Calculated properties

GGA-PBE run on Ni3Fe [Pmmn], (100) surface, 8.0 Å film finished: total magnetic moment per atom = 1.20 μB/atom
GGA-PBE run on hexagonal Ti3Pb [#194] finished: density of states N(E) averaged over approximately EF ± 0.2 eV = 1.116 states/eV per atom